Relaxed structures from a DFT study of a Si dangling bond (backed by two Si and one O) near the interface of Al2O3 on Si(001)

They can include metastable forms and reference structures, such as a clean host or a free molecule. Learned potentials proposed many of the starting structures, and made any amorphous part.

A reaction's end (Al54H5O93SSi104, net moment 1 μB), relaxed in r2SCAN:
257
Lattice="10.8885 0 0 0 10.8885 0 0.0498 0.3116 31.9149" pbc="T T T"
O 4.065 7.076 0.093
Si 0.262 5.282 0.512
Si 5.133 5.905 0.536
Si 6.022 10.414 0.498
Si 8.38 2.555 0.563
Si 7.757 8.752 0.633
Si 10.707 0.405 0.7
Si 2.588 3.189 0.67
Si 3.068 8.237 0.697
Si 1.406 6.948 1.794
Si 6.833 6.959 1.833
Si 6.881 1.317 1.851
Si 1.458 1.542 1.935
Si 9.598 4.144 1.865
Si 9.507 9.671 1.896
Si 4.123 4.329 1.979
Si 4.329 9.662 1.992
Si 2.867 0.149 3.221
Si 5.535 2.828 3.151
Si 8.24 5.576 3.151
Si 0.062 8.295 3.172
Si 0.038 2.84 3.314
Si 2.73 5.65 3.305
Si 8.226 0.12 3.356
Si 5.567 8.256 3.364
Si 6.889 4.205 4.533
Si 1.447 9.664 4.54
Si 4.18 1.525 4.595
Si 1.409 4.236 4.637
Si 9.587 6.94 4.559
Si 9.596 1.488 4.677
Si 4.133 6.948 4.665
Si 6.902 9.626 4.708
Si 5.526 5.552 5.933
Si 0.104 0.115 5.955
Si 5.516 0.148 5.987
Si 2.798 2.866 5.959
Si 8.226 2.881 5.971
Si 0.051 5.601 5.97
Si 2.78 8.331 5.972
Si 8.274 8.269 6.007
Si 1.444 1.489 7.325
Si 6.883 1.511 7.346
Si 4.17 4.219 7.306
Si 9.592 4.234 7.337
Si 6.877 6.908 7.329
Si 1.433 6.957 7.331
Si 4.142 9.674 7.342
Si 9.641 9.657 7.328
Si 2.787 0.135 8.703
Si 8.274 0.137 8.674
Si 0.072 2.852 8.678
Si 5.511 2.879 8.681
Si 2.822 5.585 8.661
Si 8.24 5.579 8.705
Si 0.091 8.319 8.697
Si 5.519 8.294 8.676
Si 4.157 1.509 10.021
Si 1.46 4.218 10.009
Si 9.604 6.975 10.033
Si 6.909 9.655 10.02
Si 9.609 1.495 10.075
Si 6.879 4.218 10.057
Si 4.17 6.931 10.059
Si 1.426 9.669 10.084
Si 5.566 0.174 11.328
Si 0.104 5.61 11.323
Si 2.788 2.838 11.377
Si 8.207 2.84 11.417
Si 5.575 5.607 11.427
Si 2.791 8.286 11.401
Si 8.255 8.314 11.417
Si 0.068 0.136 11.463
Si 9.606 4.275 12.637
Si 4.216 9.696 12.628
Si 4.209 4.168 12.682
Si 1.445 1.509 12.802
Si 6.867 1.458 12.821
Si 1.407 6.928 12.765
Si 6.951 6.962 12.833
Si 9.557 9.676 12.84
Si 10.868 2.925 14.005
Si 2.846 5.51 13.963
Si 5.574 8.451 14.036
Si 2.902 10.984 14.029
Si 5.503 2.839 14.143
Si 8.377 5.573 14.136
Si 0.024 8.275 14.148
Si 8.177 11.017 14.267
Si 4.181 7.007 15.162
Si 1.452 4.18 15.309
Si 1.496 9.654 15.341
Si 7.005 4.151 15.421
Si 4.111 1.478 15.54
Si 9.546 1.634 15.491
Si 9.61 6.945 15.664
Si 6.769 9.675 15.712
Si 0.512 0.582 16.377
Si 5.803 5.886 16.359
Si 2.151 2.288 16.523
Si 2.727 8.121 16.576
Si 0.548 5.815 16.686
Si 8.049 2.703 17.015
Si 7.929 8.047 17.01
Si 5.613 0.465 17.065
O 1.643 6.986 17.145
S 4.433 4.441 17.271
O 6.781 6.835 17.325
O 6.995 1.409 17.51
H 3.41 5.209 17.701
H 0.179 0.312 17.817
O 3.632 8.685 17.786
O 2.118 2.424 18.204
O 0.453 5.071 18.156
O 8.469 8.697 18.386
O 8.422 3.31 18.458
O 5.205 0.438 18.733
H 5.117 4.586 18.949
Al 1.586 0.89 19.219
Al 0.957 3.653 19.226
O 1.529 10.056 19.315
Al 7.027 0.904 19.387
Al 3.681 8.313 19.457
O 8.78 0.583 19.601
O 0.322 2.057 19.719
O 2.387 4.69 19.714
Al 1.1 6.094 19.697
O 5.389 7.635 19.74
O 5.241 4.882 19.916
O 7.918 5.531 19.881
Al 8.634 9.566 19.916
O 2.232 7.485 20.015
Al 7.834 3.704 20.139
O 10.678 7.274 20.055
Al 6.348 6.248 20.166
O 6.607 2.37 20.261
O 6.928 10.162 20.306
Al 4.379 0.328 20.381
Al 0.85 8.813 20.363
O 2.834 1.149 20.5
O 0.043 4.791 20.482
Al 9.852 1.498 20.661
Al 9.215 6.495 20.717
O 4.209 9.514 20.654
Al 3.737 4.484 20.758
O 10.151 9.643 20.815
Al 5.898 8.875 20.946
O 8.113 7.998 21.061
O 9.141 3.05 21.221
O 4.123 3.049 21.671
O 5.281 0.749 21.862
O 6.147 6.482 21.897
Al 2.663 2.026 22.034
O 10.603 0.886 22.111
Al 5.875 2.507 22.069
O 6.965 4.013 22.078
O 3.406 5.56 22.139
O 1.362 9.219 22.141
O 1.493 3.363 22.173
Al 10.551 4.343 22.156
O 9.106 5.601 22.279
Al 10.6 9.987 22.541
O 6.172 9.131 22.702
Al 8.198 8.369 22.845
O 7.406 1.641 22.902
Al 4.709 6.467 22.872
Al 6.682 10.923 22.886
Al 8.367 3.093 23.001
Al 2.159 4.716 23.08
Al 7.256 5.515 23.134
O 0.707 5.643 23.085
O 9.988 8.277 23.193
O 8.331 10.146 23.24
O 3.987 7.96 23.298
O 2.072 1.077 23.383
Al 2.427 8.763 23.422
O 10.119 3.111 23.517
Al 0.286 1.642 23.701
O 5.319 2.706 23.981
Al 10.889 6.992 24
O 7.648 7.121 23.97
O 5.489 5.532 24.102
O 7.974 4.296 24.346
Al 4.979 9.202 24.273
O 10.676 10.787 24.299
O 2.965 4.018 24.443
O 5.778 10.825 24.492
O 1.468 7.855 24.613
O 3.236 9.87 24.591
Al 4.73 4.147 24.75
Al 9.053 10.431 24.855
Al 2.205 0.45 25.123
Al 5.107 1.407 25.109
O 10.242 6.142 25.398
O 1.011 1.967 25.456
Al 8.869 5.035 25.629
O 5.686 8.288 25.648
O 3.477 1.575 25.742
Al 7.367 7.642 25.654
O 8.519 9.004 25.73
Al 2.287 3.134 25.93
O 8.527 0.584 26.187
Al 1.956 8.371 26.273
O 1.478 10.166 26.433
O 4.447 4.292 26.521
O 1.836 4.912 26.515
O 7.698 6.065 26.457
O 5.879 1.997 26.593
O 9.87 4.194 26.841
O 3.448 7.405 26.78
Al 0.273 5.694 26.952
Al 3.364 5.665 27.108
Al 7.352 1.343 27.209
O 0.772 7.471 27.232
Al 5.171 8.08 27.432
Al 8.209 9.709 27.396
Al 4.702 2.821 27.705
O 7.221 8.248 27.705
Al 0.411 10.835 27.724
O 2.693 2.882 27.797
Al 9.675 2.943 28.023
O 9.936 9.688 27.95
O 7.962 2.618 28.203
Al 7.595 6.547 28.186
O 7.042 10.851 28.234
O 5.624 6.497 28.259
O 10.599 1.473 28.357
O 4.665 9.399 28.384
O 9.418 6.845 28.542
Al 10.612 8.1 28.522
O 0.521 5.18 28.709
O 4.405 1.313 28.783
O 3.296 5.249 28.893
O 1.782 10.893 28.928
Al 2.677 1.499 28.982
O 5.583 3.737 28.976
Al 1.895 4.158 29.026
Al 5.438 10.719 29.139
O 7.947 5.183 29.302
Al 4.993 5.366 29.44
Al 7.265 3.6 29.555
Al 9.799 5.369 29.639
O 9.91 3.479 29.705
O 0.545 8.54 29.917
O 1.627 2.62 29.961
Al 10.82 2.015 30.213
Al 1.394 9.901 30.385
O 5.712 10.905 30.844
O 0.383 0.372 31.044
O 5.556 5.53 31.039
O 7.543 3.127 31.168
O 10.296 5.999 31.167
H 8.228 8.696 31.159
H 3.472 2.898 31.505
O 2.657 9.586 31.464
O 9.79 1.945 31.889
O 1.539 4.563 31.888

A reaction's end (Al54H5O93SSi104, net moment 1 μB), relaxed in r2SCAN under constraints:
257
Lattice="10.8885 0 0 0 10.8885 0 0.0498 0.3116 31.9149" pbc="T T T"
O 4.054 7.087 0.084
Si 8.372 2.568 0.548
Si 0.252 5.291 0.507
Si 5.122 5.915 0.523
Si 6.013 10.425 0.489
Si 7.747 8.761 0.623
Si 10.699 0.42 0.684
Si 2.578 3.195 0.667
Si 3.058 8.248 0.688
Si 6.873 1.329 1.838
Si 1.398 6.958 1.785
Si 6.822 6.968 1.823
Si 1.447 1.549 1.93
Si 9.585 4.155 1.857
Si 9.5 9.684 1.88
Si 4.116 4.338 1.968
Si 4.32 9.671 1.984
Si 5.527 2.837 3.139
Si 8.226 5.586 3.143
Si 2.856 0.156 3.212
Si 0.052 8.306 3.159
Si 8.218 0.131 3.341
Si 0.027 2.849 3.305
Si 2.721 5.659 3.294
Si 5.557 8.263 3.356
Si 6.877 4.214 4.525
Si 9.577 6.951 4.546
Si 1.435 9.672 4.532
Si 4.17 1.534 4.582
Si 1.4 4.245 4.625
Si 9.585 1.496 4.667
Si 4.123 6.955 4.658
Si 6.894 9.636 4.694
Si 0.092 0.122 5.947
Si 2.789 2.873 5.947
Si 5.514 5.558 5.931
Si 5.507 0.157 5.973
Si 8.215 2.889 5.962
Si 0.041 5.61 5.956
Si 2.769 8.338 5.963
Si 8.267 8.28 5.995
Si 1.435 1.497 7.314
Si 6.871 1.518 7.334
Si 4.156 4.221 7.303
Si 9.582 4.244 7.324
Si 6.871 6.92 7.317
Si 1.42 6.964 7.322
Si 4.133 9.683 7.328
Si 9.629 9.665 7.323
Si 2.779 0.143 8.693
Si 8.258 0.145 8.669
Si 0.06 2.862 8.667
Si 5.5 2.88 8.68
Si 2.805 5.589 8.656
Si 8.234 5.589 8.696
Si 0.08 8.323 8.694
Si 5.511 8.305 8.665
Si 4.147 1.506 10.025
Si 1.439 4.225 10.009
Si 6.87 4.23 10.044
Si 4.165 6.934 10.041
Si 9.596 6.978 10.036
Si 6.892 9.666 10.019
Si 9.594 1.508 10.062
Si 1.423 9.674 10.074
Si 0.085 5.61 11.347
Si 0.056 0.145 11.445
Si 5.546 0.168 11.353
Si 2.78 2.849 11.377
Si 8.198 2.86 11.412
Si 5.562 5.611 11.423
Si 2.799 8.289 11.392
Si 8.234 8.317 11.419
Si 4.207 4.174 12.69
Si 9.568 4.292 12.673
Si 4.211 9.668 12.663
Si 1.435 1.509 12.787
Si 6.847 1.495 12.812
Si 1.431 6.928 12.758
Si 6.925 6.964 12.842
Si 9.548 9.687 12.819
Si 10.86 2.936 14.015
Si 2.873 5.521 14.005
Si 2.901 10.993 14.04
Si 0.037 8.285 14.115
Si 5.552 8.406 14.113
Si 8.169 0.155 14.232
Si 5.492 2.868 14.179
Si 8.309 5.575 14.2
Si 1.452 4.195 15.313
Si 4.197 6.943 15.307
Si 1.476 9.664 15.334
Si 9.524 1.644 15.479
Si 4.1 1.495 15.567
Si 6.902 4.21 15.552
Si 9.639 6.98 15.626
Si 6.787 9.722 15.691
Si 0.468 0.579 16.38
Si 2.12 2.293 16.518
Si 2.694 8.134 16.608
Si 0.533 5.825 16.693
Si 5.823 5.965 16.675
Si 8.024 2.7 17.041
Si 8.07 8.201 16.976
Si 5.623 0.487 17.082
O 1.595 7.012 17.177
O 6.961 7.005 17.293
O 7.074 1.321 17.517
S 4.762 3.412 17.549
H 0.132 0.323 17.818
O 3.59 8.741 17.8
O 0.389 5.071 18.145
O 1.979 2.395 18.187
O 8.604 8.849 18.348
H 4.06 2.683 18.435
O 8.447 3.289 18.475
O 5.226 0.404 18.744
H 5.153 4.453 18.894
Al 0.894 3.669 19.229
Al 1.536 0.899 19.252
O 1.494 10.072 19.309
Al 7.039 0.898 19.404
Al 3.707 8.303 19.454
O 8.789 0.607 19.652
O 2.335 4.685 19.689
Al 1.101 6.114 19.668
O 5.429 7.67 19.68
O 0.306 2.08 19.789
O 5.183 4.946 19.838
O 7.911 5.535 19.864
Al 8.667 9.601 19.936
O 10.682 7.299 20.031
O 2.243 7.494 20.013
Al 7.826 3.712 20.137
Al 6.328 6.246 20.111
O 6.612 2.372 20.266
O 6.945 10.166 20.327
Al 4.376 0.305 20.387
Al 0.853 8.822 20.367
O 2.836 1.152 20.483
O 10.883 4.84 20.481
Al 9.833 1.524 20.713
Al 3.719 4.51 20.695
Al 9.232 6.482 20.694
O 4.222 9.493 20.671
O 10.17 9.66 20.847
Al 5.932 8.853 20.946
O 8.136 8.013 21.044
O 9.132 3.083 21.245
O 4.108 3.077 21.631
O 6.137 6.528 21.849
O 5.271 0.764 21.858
Al 2.655 2.051 22.013
Al 5.86 2.526 22.049
O 10.593 0.904 22.147
O 6.946 4.038 22.064
O 3.396 5.579 22.096
O 1.378 9.235 22.145
O 1.472 3.382 22.16
Al 10.536 4.363 22.16
O 9.09 5.625 22.278
Al 10.621 10.003 22.56
O 6.181 9.145 22.702
Al 4.702 6.481 22.83
Al 8.22 8.385 22.828
O 7.399 1.66 22.898
Al 6.686 10.936 22.871
Al 8.351 3.117 23.007
Al 2.158 4.737 23.049
Al 7.253 5.545 23.105
O 0.703 5.662 23.076
O 10.001 8.297 23.207
O 8.338 10.163 23.238
O 3.994 7.967 23.3
O 2.074 1.108 23.375
Al 2.441 8.774 23.421
O 10.107 3.136 23.535
Al 0.284 1.67 23.715
O 5.305 2.727 23.956
Al 10.901 7.009 24
O 7.646 7.144 23.951
O 5.486 5.553 24.062
O 7.956 4.324 24.339
Al 4.992 9.216 24.26
O 10.691 10.797 24.32
O 2.96 4.051 24.423
O 5.785 10.843 24.484
O 1.48 7.868 24.613
O 3.246 9.89 24.58
Al 4.727 4.174 24.722
Al 9.059 10.44 24.852
Al 2.212 0.466 25.109
Al 5.109 1.427 25.086
O 10.245 6.159 25.392
O 1.015 1.987 25.457
Al 8.867 5.055 25.615
Al 7.369 7.659 25.633
O 5.693 8.309 25.646
O 3.482 1.598 25.726
O 8.522 9.016 25.732
Al 2.296 3.155 25.91
O 8.532 0.596 26.184
Al 1.964 8.389 26.271
O 7.702 6.091 26.446
O 1.493 10.183 26.429
O 4.45 4.311 26.496
O 1.84 4.926 26.517
O 5.884 2.016 26.571
O 9.866 4.213 26.831
O 3.455 7.425 26.774
Al 0.273 5.713 26.944
Al 3.373 5.685 27.092
Al 7.351 1.357 27.195
O 0.777 7.489 27.228
Al 5.18 8.101 27.427
Al 8.21 9.725 27.393
Al 4.706 2.837 27.682
O 7.221 8.271 27.718
Al 0.416 10.854 27.709
O 2.702 2.896 27.779
O 9.941 9.708 27.945
Al 9.673 2.958 28.008
O 7.961 2.632 28.19
O 5.626 6.511 28.247
Al 7.597 6.568 28.177
O 7.041 10.871 28.227
O 10.603 1.492 28.344
O 4.662 9.414 28.383
O 9.421 6.862 28.536
Al 10.615 8.118 28.515
O 0.519 5.195 28.7
O 4.41 1.33 28.768
O 3.299 5.266 28.876
O 1.783 10.913 28.921
Al 2.682 1.517 28.967
O 5.584 3.752 28.958
Al 1.899 4.173 28.984
Al 5.438 10.736 29.128
O 7.945 5.2 29.292
Al 4.994 5.379 29.424
Al 7.266 3.616 29.538
Al 9.798 5.384 29.627
O 9.905 3.494 29.693
O 1.63 2.643 29.941
O 0.542 8.555 29.916
Al 10.825 2.036 30.194
Al 1.393 9.919 30.373
O 5.704 10.919 30.837
O 0.383 0.394 31.032
O 5.547 5.542 31.028
O 7.535 3.143 31.155
O 10.289 6.008 31.162
H 8.217 8.703 31.15
H 3.46 2.899 31.503
O 2.648 9.604 31.463
O 9.784 1.961 31.878
O 1.526 4.567 31.898

A reaction's end (Al54H5O93SSi104, net moment 1 μB), relaxed in r2SCAN:
257
Lattice="10.8885 0 0 0 10.8885 0 0.0498 0.3116 31.9149" pbc="T T T"
O 1.482 4.264 0.002
O 4.066 7.103 0.091
Si 8.383 2.58 0.547
Si 0.258 5.3 0.509
Si 5.131 5.926 0.521
Si 6.025 10.434 0.488
Si 7.763 8.772 0.622
Si 10.712 0.435 0.68
Si 2.589 3.203 0.665
Si 3.068 8.261 0.695
Si 6.888 1.339 1.837
Si 1.409 6.968 1.786
Si 6.837 6.979 1.82
Si 1.461 1.559 1.929
Si 9.595 4.166 1.86
Si 9.516 9.697 1.879
Si 4.129 4.347 1.966
Si 4.335 9.682 1.987
Si 5.546 2.851 3.136
Si 8.242 5.6 3.143
Si 2.874 0.17 3.213
Si 0.07 8.321 3.157
Si 8.236 0.144 3.34
Si 0.043 2.862 3.303
Si 2.738 5.671 3.292
Si 5.576 8.275 3.355
Si 6.895 4.227 4.524
Si 9.597 6.966 4.543
Si 1.455 9.685 4.53
Si 4.192 1.55 4.58
Si 1.418 4.257 4.623
Si 9.604 1.509 4.666
Si 4.142 6.966 4.655
Si 6.914 9.649 4.691
Si 0.114 0.137 5.945
Si 2.813 2.891 5.943
Si 5.535 5.572 5.929
Si 5.529 0.172 5.97
Si 8.236 2.904 5.96
Si 0.063 5.626 5.953
Si 8.29 8.296 5.992
Si 2.791 8.352 5.96
Si 1.463 1.511 7.305
Si 6.894 1.532 7.332
Si 4.177 4.239 7.304
Si 9.606 4.259 7.32
Si 6.896 6.934 7.31
Si 1.444 6.979 7.319
Si 4.158 9.698 7.324
Si 9.653 9.679 7.321
Si 2.804 0.157 8.689
Si 8.285 0.161 8.666
Si 0.095 2.88 8.654
Si 5.522 2.895 8.676
Si 2.832 5.613 8.659
Si 8.259 5.608 8.69
Si 0.105 8.338 8.692
Si 5.539 8.321 8.658
Si 4.171 1.52 10.021
Si 9.634 1.526 10.046
Si 1.467 4.244 10.004
Si 6.891 4.25 10.034
Si 4.197 6.962 10.043
Si 9.623 6.993 10.035
Si 6.922 9.676 10.014
Si 1.449 9.688 10.071
Si 5.576 0.181 11.342
Si 0.115 5.626 11.344
Si 0.082 0.156 11.44
Si 2.805 2.867 11.372
Si 8.243 2.888 11.379
Si 5.59 5.631 11.421
Si 2.831 8.32 11.4
Si 8.266 8.332 11.42
Si 4.229 4.192 12.683
Si 9.589 4.315 12.667
Si 4.244 9.709 12.684
Si 1.447 1.537 12.78
Si 6.915 1.506 12.762
Si 1.469 6.939 12.751
Si 6.958 6.98 12.842
Si 9.582 9.7 12.823
Si 10.857 2.939 14.01
Si 2.888 5.524 14.015
Si 2.903 0.155 14.051
Si 5.585 2.89 14.109
Si 0.087 8.301 14.108
Si 5.576 8.416 14.112
Si 8.199 0.178 14.227
Si 8.356 5.599 14.205
Si 1.439 4.182 15.305
Si 4.229 6.945 15.305
Si 1.513 9.684 15.347
Si 9.545 1.655 15.506
Si 6.932 4.229 15.542
Si 4.208 1.599 15.58
Si 9.695 7.002 15.624
Si 6.819 9.739 15.675
Si 0.478 0.564 16.411
Si 2.132 2.328 16.588
Si 2.725 8.132 16.608
Si 0.556 5.81 16.725
Si 5.872 5.98 16.68
S 4.223 3.577 17.019
Si 8.127 8.232 16.961
Si 5.625 0.455 17.089
Si 8.015 2.717 17.059
O 1.628 7.001 17.134
O 7.024 7.043 17.195
O 7.005 1.381 17.53
H 0.099 0.26 17.823
O 3.593 8.736 17.815
H 5.243 5.596 17.948
O 1.979 2.32 18.241
H 4.702 3.113 18.193
O 0.423 5.054 18.175
O 8.642 8.849 18.353
O 8.358 3.324 18.498
O 5.178 0.408 18.726
Al 1.517 0.834 19.304
Al 0.923 3.615 19.271
O 1.456 10.01 19.295
Al 6.999 0.875 19.427
Al 3.71 8.241 19.462
O 5.417 7.593 19.61
O 8.751 0.608 19.658
O 2.37 4.618 19.698
O 0.278 2.032 19.786
Al 1.097 6.04 19.753
O 5.271 4.703 19.871
O 7.863 5.57 19.872
Al 8.647 9.626 19.938
O 2.219 7.449 20.004
Al 6.194 6.107 20.064
O 10.652 7.221 20.099
Al 7.685 3.742 20.168
O 6.562 2.318 20.298
O 6.892 10.124 20.274
Al 4.382 0.205 20.41
Al 0.825 8.77 20.373
O 2.834 1.051 20.507
O 0.082 4.715 20.527
Al 9.782 1.556 20.714
Al 3.794 4.424 20.652
Al 9.106 6.567 20.711
O 4.257 9.394 20.691
O 10.152 9.636 20.843
Al 6.006 8.702 20.955
O 8.074 8.075 21.075
O 9.054 3.101 21.234
O 4.068 3.013 21.672
O 6.086 6.593 21.807
O 5.237 0.717 21.885
Al 2.689 1.938 22.043
O 10.566 0.906 22.125
Al 5.815 2.494 22.064
O 6.897 4.039 22.073
O 3.363 5.507 22.062
O 1.36 9.201 22.134
Al 10.431 4.381 22.168
O 1.427 3.187 22.329
O 9.045 5.653 22.261
Al 10.617 10.007 22.556
O 6.2 9.127 22.724
Al 4.639 6.456 22.781
O 7.345 1.652 22.909
Al 8.182 8.422 22.877
Al 6.651 10.919 22.906
Al 8.287 3.109 23.02
Al 2.131 4.653 23.021
O 0.679 5.608 23.059
Al 7.202 5.561 23.109
O 9.972 8.291 23.201
O 3.971 7.955 23.28
O 8.33 10.194 23.266
O 2.105 0.955 23.362
Al 2.415 8.751 23.423
O 10.032 3.146 23.521
Al 0.343 1.755 23.611
O 5.28 2.714 23.977
O 5.459 5.555 24.016
Al 10.879 6.983 23.968
O 7.627 7.142 23.965
O 7.909 4.337 24.341
Al 4.967 9.175 24.276
O 10.721 10.794 24.299
O 2.959 4.074 24.436
O 5.725 10.819 24.498
O 1.452 7.828 24.594
Al 4.724 4.18 24.718
O 3.197 9.789 24.68
Al 9.095 10.46 24.86
Al 2.147 0.432 25.106
Al 5.065 1.41 25.1
O 1.007 2.026 25.372
O 10.231 6.145 25.373
Al 8.848 5.05 25.609
O 3.437 1.564 25.723
Al 7.372 7.665 25.652
O 5.688 8.289 25.657
O 8.527 9.028 25.729
Al 2.292 3.145 25.887
O 8.539 0.603 26.196
Al 1.969 8.407 26.229
O 1.44 10.19 26.445
O 4.465 4.323 26.496
O 1.834 4.911 26.541
O 7.702 6.093 26.458
O 5.862 2.004 26.576
O 9.853 4.213 26.826
O 3.449 7.426 26.772
Al 0.265 5.722 26.925
Al 3.372 5.689 27.078
Al 7.341 1.36 27.191
O 0.773 7.498 27.202
Al 5.168 8.102 27.43
Al 8.209 9.733 27.391
Al 4.708 2.849 27.688
O 7.222 8.278 27.71
Al 0.398 10.85 27.737
O 2.709 2.89 27.76
Al 9.661 2.963 28.004
O 9.926 9.71 27.971
O 7.949 2.636 28.19
Al 7.596 6.578 28.184
O 7.036 10.876 28.227
O 10.601 1.503 28.345
O 5.629 6.524 28.26
O 4.66 9.415 28.393
O 9.417 6.877 28.547
Al 10.625 8.118 28.505
O 0.506 5.21 28.691
O 4.412 1.34 28.782
Al 1.892 4.182 28.925
O 3.299 5.268 28.864
O 1.785 10.925 28.927
Al 2.684 1.527 28.961
O 5.584 3.761 28.965
Al 5.437 10.743 29.128
O 7.945 5.209 29.299
Al 4.989 5.386 29.422
Al 7.266 3.624 29.54
Al 9.798 5.395 29.624
O 9.898 3.501 29.69
O 1.631 2.668 29.922
O 0.565 8.56 29.901
Al 10.833 2.053 30.186
Al 1.403 9.926 30.373
O 5.712 10.924 30.839
O 0.391 0.407 31.03
O 5.543 5.548 31.028
O 7.538 3.153 31.161
O 10.294 6.012 31.164
H 8.235 8.715 31.151
H 3.463 2.906 31.498
O 2.648 9.62 31.478
O 9.797 1.978 31.881
